First-principles data

crystal; space group; system; method; result
K4B10O15(OH)4; C2/c; H vacancy, site 8f at 0.17 0.09 0.85; r2SCAN with HSE06 band edges; "unpaired electrons (charge +1) 0.00; unpaired electrons (charge 0) 1; unpaired electrons (charge -1) 0.00"
Sr2Hf3O8; C2/m; Hf_i; r2SCAN with HSE06 band edges; unpaired electrons (charge -2) 0.00